DFT results

At the HSE06 level, the tetragonal Hf3RuPd2 (1 1 0) surface (P4/mmm) (6.8-Å-thick slab) (remark: doubtful: it includes the strain energy of another functional's geometry) shows a surface energy of 1.70 J/m2.
According to r2SCAN+rVV10, the tetragonal V3CoNi2 (1 1 0) surface (P4/mmm) (7.1-Å-thick slab) has a surface energy of 3.26 J/m2.
At the r2SCAN+SOC level, the orthorhombic V11Pt (0 0 1) surface (Immm) (6.2-Å-thick slab) (remark: doubtful: it includes the strain energy of another functional's geometry) shows a surface energy of 3.15 J/m2.
At the PBEsol level, the monoclinic VNi2Ge (0 1 0) surface (P21/m) (7.6-Å-thick slab) shows a surface energy of 2.01 J/m2.
According to r2SCAN+D3(BJ), the (001) surface of LaPd4Sn6 (I-42m) (5.0 Å film) has a surface energy of 0.97 J/m2.
According to HSE06, the (010) surface of BaCu2Al (Pmmn) (3.5 Å film) (remark: doubtful: it includes the strain energy of another functional's geometry) has a surface energy of 0.89 J/m2.
At the r2SCAN+D3(BJ) level, the β-TiCu3 (1 0 0) surface (8.5-Å-thick slab) shows a surface energy of 2.47 J/m2.
At the HSE06 level, the tetragonal Hf2TiNbN4 (1 0 0) surface (I-4m2) (8.8-Å-thick slab) (remark: doubtful: it includes the strain energy of another functional's geometry) shows a surface energy of 1.48 J/m2.
At the HISS level, the tetragonal Ta5W (1 1 0) surface (P4/mmm) (4.6-Å-thick slab) (remark: doubtful: it includes the strain energy of another functional's geometry) shows a surface energy of 2.98 J/m2.
At the PBEsol level, the rhombohedral IrCo2Al4 (0001) surface (R-3m) (12.9-Å-thick slab) shows a surface energy of 1.93 J/m2.
At the r2SCAN+rVV10 level, the tetragonal SrPd2Ge2 (1 0 0) surface (I4/mmm) (4.4-Å-thick slab) (remark: doubtful: it includes the strain energy of another functional's geometry) shows a surface energy of 1.12 J/m2.
According to r²SCAN, the monoclinic ordered Ga0.6Al0.4Sb (1 0 0) surface (C2) (4.8-Å-thick slab) has a surface energy of 0.90 J/m2.